With r2SCAN meta-GGA, we obtain for LiNi16Si24Te8 (R-3m) an incompressibility of 49 GPa.
Calculations on SiV2W (P42/mmc) with r2SCAN meta-GGA yield an incompressibility of 239 GPa.
Calculations on Na7O28Ti12 (Pm) with HSE06 hybrid DFT yield a calculated bandgap energy of 2.7 eV.
Calculations on BCsK2S5Sn (P-1) with r2SCAN+rVV10 yield an average volume per atom of 28 Å3/atom.
Calculations on Cs2BaSiO4 (P213) with r2SCAN meta-GGA yield a net magnetization of 0.0 μ_B/atom.
With r2SCAN meta-GGA, we obtain for CoRu2Zn (P-6m2) a modulus of rigidity (G) of 104 GPa and a modulus of elasticity in tension of 270 GPa.
Calculations on GaSiTe (P-3m1) with r2SCAN+D4 yield a mass density of 4.66 g/cm³ and an energy above the lowest-energy combination of other phases of 26 meV atom⁻¹.
With r2SCAN meta-GGA, we obtain for AlNiTa (F-43m) a mass density of 9.39 g/cm³, an energy above the lowest-energy combination of other phases of 109 meV atom⁻¹ and a cohesive energy of the solid of 5.78 eV per atom.
Calculations on PdTl2 (I4/mcm) with DFT (PBEsol) yield a net magnetization of 0.0 μ_B/atom.
With r2SCAN+rVV10, we obtain for ordered NaGa0.5Al0.5Te2 (I-42m) a mass density of 4.75 g/cm³, an energy above the lowest-energy combination of other phases of 3 meV atom⁻¹ and a cohesive energy of the solid of 3.13 eV per atom.
With QSGW with the vertex, we obtain for GaSb (gallium antimonide) an Eg (QSGW with vertex corrections) of 0.89 eV and a minimum vertical gap Eg,dir at the vertex-corrected QSGW level of 0.89 eV. In the lab, it shows a band gap of 0.67 eV (298 K) and a band gap of 0.72 eV (cubic, 300 K).
With r2SCAN meta-GGA, we obtain for the cubic Laves phase Al2Gd (100) surface a work function of 3.2 eV.
Calculations on CsGaPo2 (I4/mcm) with r2SCAN meta-GGA yield a calculated bandgap energy of 1.0 eV.
Calculations on Al5Rh6Zn (Immm) with r2SCAN meta-GGA yield a mass density of 8.58 g/cm³, an energy above the lowest-energy combination of other phases of -6 meV atom⁻¹, a cohesive energy of the solid of 5.43 eV per atom and a total DOS at the Fermi energy of 0.14 per eV per atom.
Calculations on H_i in I2Mg3Te2 (R-3m) with r2SCAN+rVV10, against HSE06's band edges yield a depth of the donor charge transition level from the CBM of 0.73 eV, an energy separation between the deepest defect level and the nearest band edge of 0.73 eV and a formation energy of H_i⁺ at the VBM of 1.05 eV.
With r2SCAN+U, we obtain for Mn5O8 (R-3m) a modulus of rigidity (G) of 63 GPa and a modulus of elasticity in tension of 167 GPa.